Calculated properties

DFT (r2SCAN) gives BaAl2S4 (Cccm) a m_h* (harmonic average over directions) of 0.896 m_e, a Voigt–Reuss–Hill shear modulus of 20.84 GPa, an E_Hill of 52.44 GPa, a ν_VRH of 0.258, a longitudinal wave speed c_L in a polycrystal of 4.659 km s⁻¹ and a polycrystalline transverse sound velocity of 2.661 km s⁻¹.

optPBE-vdW gives SiSb2Te4 (R-3m) a m_h* (harmonic average over directions) of 0.093 m_e, a Voigt–Reuss–Hill shear modulus of 18.95 GPa, an E_Hill of 46.21 GPa, an elastic stiffness constant C11 of 72.03 GPa and an elastic stiffness constant C12 of 15.39 GPa.

DFT (r2SCAN) predicts that Tl6AsPO8 (P3) has a m_h* (harmonic average over directions) of 1.306 m_e and a mixing energy relative to Tl3PO4 and Tl3AsO4 in the P63 structure of 0.148 meV per atom.

rVV10 gives Mo3Se4Te2 (Cm) a m_h* (harmonic average over directions) of 1.110 m_e, a Voigt–Reuss–Hill shear modulus of 27.94 GPa, an E_Hill of 69.62 GPa, a highest Gamma-point phonon wavenumber of the calculated cell of 309.2 cm^-1 and a ν_VRH of 0.246.